Crystal & Symmetry & System & Method & Remark & Result \\
\hline
D024 TiPt3 & P63/mmc & Ge substituting for Ti (site 2 of 2), 1 in 12 & optB88-vdW & - & density of states within about 0.4 eV of the Fermi level 0.540 states/eV per atom \\
MnRh5Se8 & I-4m2 & S substituting for Se (next to 4 Rh), 1 in 16 & WC & - & density of states within about 0.4 eV of the Fermi level 0.514 states/eV per atom; spin polarisation near the Fermi level 7.13 %; net spin moment of the cell 4.791 μB; largest spin moment on one atom 3.203 μB \\
NaO2Br & P21/c & (010) surface, 11.3 Å film & WC & - & electron affinity 2.18 eV \\
Al3Co2Ti & No. 123 & Al-site Pb (Pb_Al) (8-fold site), 1/12 substitution & r²SCAN & - & lattice constant a 2.841 Å; lattice constant c 9.882 Å; mean distance from the doped site to its 8 nearest neighbours 2.562 Å; change in volume per atom 3.743 % \\
Sn4VS3Se7 & No. 156 & Sn-site Bi (Bi_Sn) (site 2 of 4), 1/12 substitution & PBEsol+DMFT & - & largest lasting moment of a d shell in the paramagnet 1.857 μB; largest instantaneous moment of a d shell 2.352 μB \\
Y8ZnAl2 & C2/m & (100) surface, 8.8 Å film & HISS & - & computed band gap 0.00 eV \\
InPd2Zr & - & (110) film, ca. 7 Å thick & HSE & - & computed band gap 0.00 eV \\
CrRh2Pt3 & Cm & - & r²SCAN & doubtful & density of states within about 0.4 eV of the Fermi level 1.185 states/eV per atom; spin polarisation near the Fermi level 33.17 %; largest spin moment on one atom 2.872 μB \\
Fr2HCl & R-3m & (10-10) surface, 8.2 Å film & r²SCAN & - & computed smallest direct gap 2.379 eV \\
Al2GaInN3P & No. 8 & - & PET-OMAD-S (machine-learned potential) & - & volume 13.9 Å³ per atom \\
Cu2CoSiO5 & C2/m & - & MS-PBEl & - & magnetic moment 0.33 μB per atom \\
AlCu7 & No. 225 & Al-site Pb (Pb_Al), 1/4 substitution & r²SCAN & - & lattice constant a 7.298 Å; mean distance from the doped site to its 12 nearest neighbours 2.680 Å; change in volume per atom 3.063 % \\
AlNiHf4 & No. 97 & neutral Hf antisite on the Ni site (Hf_Ni), periodic cell with 24 atoms & LDA & - & density of states within about 0.4 eV of the Fermi level 1.077 states/eV per atom \\
Zn2Pd2Ca & No. 139 & neutral interstitial B atom (B_i), 30-atom supercell, referenced to the pure elements & r²SCAN & - & formation energy 1.08 eV \\
InLiI4O12 & No. 2 & sheet, layer number N = 1 & r2SCAN+D3(BJ)-ATM & - & cleavage energy 0.53 J/m² \\
ScIn2Ga4AlAs8 & Pm & - & evGW@r2SCAN & - & computed band gap 1.04 eV \\
PbZnAsSb & No. 24 & - & HSE & doubtful: it includes the strain energy of another functional's geometry & formation energy -0.04 eV per atom \\
YZrZn2 & - & (110) film, about 7 Å thick (on the ordered crystal's own axes), with La for the outermost Y & vdW-DF3-opt1 & - & work function 3.30 eV \\
AgKC2 & No. 123 & - & HSE & - & computed band gap 3.42 eV \\
barium tungstate & No. 11 & O-site Se (Se_O) (site 2 of 3), 1/16 substitution & v2-sregTM & - & computed widest gap near the Fermi level 2.371 eV; computed gap between filled and empty levels 2.371 eV \\
AgPd2V & No. 65 & - & r²SCAN & - & volume 15.0 Å³ per atom \\
Au2Pd8Te & No. 12 & (100)-oriented surface, 13.7 Å thick & r²SCAN & - & work function 5.06 eV \\
Ga2AgAu4La & No. 166 & - & r2SCAN+SOC & - & density of states within about 0.4 eV of the Fermi level 0.348 states/eV per atom \\
AmI2 & P21/c & Br substituting for I (3-fold site), 1 in 16 & HISS & - & net spin moment of the cell 56 μB; largest spin moment on one atom 6.738 μB \\
Ga2Cu4LaCa2 & No. 12 & neutral vacant Cu site (Va_Cu) (10-fold site), 27-atom supercell, referenced to the pure elements & r²SCAN & - & formation energy 0.54 eV \\
Al4Ga4As5Sb3 & No. 156 & - & MN15 & - & computed widest gap near the Fermi level 1.919 eV; computed gap between filled and empty levels 1.919 eV \\
Mg3Pd2Ag3 & P-62m & (10-10) surface, 12.6 Å film & r2SCAN+SOC & doubtful: it includes the strain energy of another functional's geometry & surface energy 1.26 J/m² \\
GaAl6BN8 & P-4m2 & Ge substituting for Al (site 2 of 2), 1 in 12 & r²SCAN & - & lattice constant a 6.126 Å; lattice constant c 4.263 Å; mean distance from the doped site to its 4 nearest neighbours 1.971 Å; change in volume per atom 0.888 % \\
La3Co2Ge4 & C2/m & (010) surface, 6.2 Å film & HISS & - & work function 3.38 eV \\
IrLa & No. 194 & (10-10)-oriented surface, 11.5 Å thick & r²SCAN & - & density of states within about 0.2 eV of the Fermi level 0.509 states/eV per atom \\
UPAs & No. 129 & (100)-oriented surface, 5.7 Å thick & GGA-PBEsol & - & mean distance to the nearest neighbour 2.652 Å; distance between the film's outermost nuclei 3.836 Å; shortest distance between two atoms 2.611 Å \\
Nb8Ta & No. 139 & - & GGA-PBEsol & without LO-TO splitting & highest zone-center phonon 192 cm⁻¹ \\